In₅Ga₂P₅As₂ (#8), Zn_Ga center (next to 4 P), 1 out of 6 | r2SCAN meta-GGA (remark: doubtful) | substitution energy 0.82 eV
Pd₃In₇ (#229), Hf_In center (7-fold site), 1 out of 28 | r2SCAN+D3(BJ) | substitution energy 0.58 eV